{"formula": "bare monoclinic ZrO2(-111)", "case": "Zr atom (bonded to 3 N, H and 5 C, and to O of the surface) of intact adsorbed ZrCp(NMe2)3, coverage 0.75 per nm²", "xc": "r²SCAN ΔSCF on r²SCAN+rVV10 geometries", "remark": "its lab check passed, but had no case like this; less sure for a transition metal in a compound", "Zr 3d5/2 binding energy shift relative to the substrate peak [eV]": 0.11, "Zr 3d5/2 XPS shift due to initial-state effects, measured from the substrate's own peak [eV]": 0.54, "Zr 3d5/2 core-level shift from the substrate line (final-state part only) [eV]": -0.43}